Simulation summary

| Compound | Symmetry | Case | Method | Remark | Result |
|---|---|---|---|---|---|
| Al₂AuCu₃ | I4₁/amd | (001) face, 11.5 Å thin film | r²SCAN+rVV10 | doubtful | D(E) averaged from about 0.2 eV below to about 0.2 eV above EF 0.376 states/eV per atom |
| Be₂Mg₄SSe₂Te₃ | Cm | - | DFT (PBEsol) | - | orientationally averaged effective hole mass (harmonic average) 0.448 m0; BeMg₂Te₂Se–BeMg₂SeS₂ mixing energy (Cm endmembers as reference) -6.105 meV/atom |
| MnFe3 | I4/mmm | (100) surface, 6.9 Å film | BEEF-vdW | doubtful | D(E) averaged from about 0.2 eV below to about 0.2 eV above EF 1.406 states/eV per atom; spin polarization near the Fermi level -14.42 %; largest single-site spin moment (m_max) 3.236 Bohr magnetons |
| L21 AlCu₂Ti | - | Cr_Ti, 1-in-8 replacement | AM05 | doubtful: it includes the strain energy of another functional's geometry | substitutional energy 1.71 eV |
| MoNi₂Ru₂ | I4mm | - | hybrid DFT (HSE06) | - | D(E) averaged from about 0.4 eV below to about 0.4 eV above EF 0.822 states/eV per atom |
| Cu₃PdTa₆ | Amm2 | - | PET-MAD-S 1.6 (machine-learned potential) | - | enthalpy of formation -0.06 eV/atom |
| CaMoO₄ | C2/c | Sc_Mo, 1-in-4 replacement | DFT (PBEsol) | - | substitutional energy 4.38 eV |
| Ca₃GeP₆Sn₅ | Cm | - | PET-OMat-S (machine-learned potential) | doubtful: it includes the strain energy of another functional's geometry | enthalpy of formation -0.52 eV/atom |
| Co₂CuTi₃ | P4/mmm | (110) face, 6.3 Å thin film | DFT (PBEsol) | - | average nearest-neighbor distance 2.455 Å; slab thickness between the outermost nuclei 4.306 Å; shortest nearest-neighbor distance 2.341 Å |
| YRhAu2 | I-4m2 | - | OFR2 | doubtful: it includes the strain energy of another functional's geometry | enthalpy of formation -0.63 eV/atom |
| GeMn₂ | P-62m | (10-10) face, 22.3 Å thin film | DFT (r2SCAN) | - | calculated bandgap 0.00 eV |
| InPt₄Sr₂Zn₃ | P-4m2 | Ga_In, 1-in-4 replacement | DFT (r2SCAN) | - | substitutional energy -0.37 eV |
| HfTaW2Si2 | Fmm2 | - | hybrid DFT (HSE06) | - | enthalpy of formation -0.38 eV/atom |
| Ag₂Pt₅Rh₂ | Imm2 | - | hybrid DFT (HSE06) | - | enthalpy of formation 0.10 eV/atom |
| Li₂MgO₄Ti | I-4m2 | - | B3LYP | - | calculated largest energy gap near the Fermi level 3.733 eV; calculated HOMO-LUMO energy gap ΔEHL 3.733 eV |
| AlAuY | Pnma | Ga_Au, 1-in-8 replacement | r²SCAN+SOC | - | D(E) averaged from about 0.4 eV below to about 0.4 eV above EF 0.448 states/eV per atom |